Calculated properties

* all-amorphous HfO2-on-InGa3Zn2O8 stack, Ga atom (bonded to 4 O at 1.84 to 1.87 Å; 2.4 Å from the defect's centre; 2.3 Å into the amorphous InGa3Zn2O8 from the interface) at an O vacancy with added H (charge +3; 4.2 Å into the amorphous InGa3Zn2O8 from the interface) in a stack: DFT-HSE06 (remark: one small model of the interface; includes a wider rearrangement of the stack; atoms move off their sites; the passivant doesn't stay bonded at the defect) ground-state intrinsic atomic orbital (IAO) charge on the gallium atom 1.10 e